First-principles data

[optB88-vdW] Nb2InC MAX phase (space group P63/mmc), neutral N interstitial, 32-atom cell: density of states N(E) averaged over approximately EF ± 0.4 eV = 0.492 states/eV per atom
[GGA-PBEsol] ZrTiSiGe (space group Pm, No. 6), neutral antisite silicon on the germanium sublattice (Si_Ge) (next to 2 Si, 5 Ti and 2 Zr), 32-atom cell: density of states N(E) averaged over approximately EF ± 0.4 eV = 0.415 states/eV per atom
[GGA-PBEsol] Sr₅SbP₂O₁₂ (space group P2/m, No. 10): density of states N(E) averaged over approximately EF ± 0.4 eV = 0.110 states/eV per atom
[GGA-PBE] CaPbSn₂ (space group P2/m, No. 10), neutral tin vacancy (V_Sn) (site 3 of 4), 24-atom cell: density of states N(E) averaged over approximately EF ± 0.4 eV = 0.505 states/eV per atom
[GGA-PBE] Ta₂AsP (space group Imm2, No. 44), germanium substituting for phosphorus (Ge_P), 1 in 9 (remark: doubtful: the average over energy may be far from the value at the Fermi level itself, and can even change the other way): density of states N(E) averaged over approximately EF ± 0.4 eV = 0.224 states/eV per atom
[GGA-PBEsol] LiCuTi₄S₈ (space group F4̄3m, No. 216) (remark: doubtful): density of states N(E) averaged over approximately EF ± 0.4 eV = 0.468 states/eV per atom
[GGA-PBEsol] HfZr4C2N3 (space group Cm), P substituting for C (next to 2 Hf and 4 Zr), 1 in 6: density of states N(E) averaged over approximately EF ± 0.4 eV = 0.263 states/eV per atom
[GGA-PBEsol] BaSrPt₂As₂ (space group P3̄m1, No. 164), calcium substituting for barium (Ca_Ba), 1 in 4 (remark: doubtful): density of states N(E) averaged over approximately EF ± 0.4 eV = 0.500 states/eV per atom
[PBE+D3(BJ)] GaAlNAs (space group P3m1): density of states N(E) averaged over approximately EF ± 0.4 eV = 0.142 states/eV per atom
[optB88-vdW] NiNbO₄ (space group P2/c, No. 13): density of states N(E) averaged over approximately EF ± 0.4 eV = 0.263 states/eV per atom, spin polarisation in the vicinity of the Fermi level = 59.61 %, maximum site-projected spin moment = 0.756 μ_B
[GGA-PBEsol] TiHfCN (space group R3m, No. 160), zirconium substituting for hafnium (Zr_Hf) (next to 6 N), 25% Zr: density of states N(E) averaged over approximately EF ± 0.4 eV = 0.278 states/eV per atom
[optB86b-vdW] B2 rhodium aluminide (space group Pm3̄m, No. 221): density of states N(E) averaged over approximately EF ± 0.4 eV = 0.340 states/eV per atom